Calculated properties

crystal, space group, theory, remark, ΔH_mix relative to SrAs2S4 (P1) and SrAs2Se4 (P1) [meV atom⁻¹]
SrAs2Se3S, "P1, #1", AM05, doubtful: it includes the strain energy of another functional's geometry, -9.069
SrAs2Se2S2, "P1, #1", HSE, doubtful: it includes the strain energy of another functional's geometry, -5.906